Simulation summary

| formula | space group | method | remark | MgPtSb–MgAgSb mixing energy (F-43m endmembers as reference) [meV per atom] |
|---|---|---|---|---|
| Mg4Ag3PtSb4 | P-43m | r2SCAN | doubtful | -6.141 |